DFT results

Formula; Symmetry; Case; Functional; Remark; Result
Nb2TiPtS8; #156; +1.2% equibiaxial strain in (0001); rVV10; -; min. optical phonon freq. at Γ (imag. as negative) 21.71 cm⁻¹
VInSbF6; P3; -; DFT-PBEsol; -; magnetic moment 0.33 μB per atom
Mg5Se2Te3; I-4m2; -; HSEsol; -; calculated smallest valence-to-conduction band gap at the same k-point 2.920 eV
Ga2Al4N3As3; Cm; +1.6% uniaxial strain along [100]; hybrid DFT (HSE06); doubtful: this method may have relaxed the cell to another structure than the given one; "calculated smallest valence-to-conduction band gap at the same k-point 0.692 eV; E(ε) − E(0) -2.878 meV/atom; uniaxial normal stress (compression negative) -4.204 GPa"
B5PAsSb3; #160; +1.5% equibiaxial strain in (10-10); DFT (r2SCAN); -; cell volume per atom 16.3 A^3/atom
Ca4TeO3; Pm-3m; -; DFT-PBEsol; -; bulk modulus B_0 68 GPa
Ti2Si3C5; P3m1; -; DFT-PBEsol; -; "modulus of rigidity (Hill average) 89.81 GPa; Young's modulus (Voigt–Reuss–Hill average) 233.9 GPa; second-order elastic constant C11 365.9 GPa; second-order elastic constant C12 110.1 GPa; second-order elastic constant C13 115.5 GPa"
GaHgAsS; #160; -; hybrid DFT (HSE06); -; cell volume per atom 24.2 A^3/atom
AlRu2Sc2; #71; -0.8% equibiaxial strain in (001); OFR2; -; electronic density of states near the Fermi level (within about 0.2 eV) 0.706 states/eV per atom
RuLaSrBaO6; #146; -; GAM; not the ground state; magnetic moment 0.30 μB per atom
tantalum(II) oxide; #166; fixed VO cell; DFT-PBEsol; -; "electronic density of states near the Fermi level (within about 0.2 eV) 0.331 states/eV per atom; Fermi velocity averaged over the Fermi surface 9.919 10⁵ m/s"
NaBrCl2; #166; -; PET-MAD-S 1.6 (machine-learned potential); doubtful: it relaxed to a cell whose proportions differ from the given one's by over 8%; formation enthalpy -0.98 eV/atom
Au3PO4; #164; -; r²SCAN+D3(BJ); without LO-TO splitting; top zone-centre optical mode 951 cm⁻¹
ScMnFe3Co; R3m; -; MACE-MPA-0 (machine-learned potential); -; "modulus of rigidity (Hill average) 60.92 GPa; Young's modulus (Voigt–Reuss–Hill average) 157.3 GPa; ω_max(Γ) of the simulation cell 287.8 cm⁻¹; E_mix (ref. ScMnFe4 and ScMnCo4, both F-43m) -1.340 meV/atom; Poisson's ratio (Voigt–Reuss–Hill average) 0.291; longitudinal sound speed in the polycrystalline material 5.551 km s⁻¹"
SnZnZr6; #200; -; SG4; -; cell volume per atom 20.9 A^3/atom
Al3PtNb2; #194; -; r²SCAN+rVV10; -; cell volume per atom 15.6 A^3/atom